According to PBE, GeSi (P-6m2) has a theoretical smallest direct gap of 0.434 eV.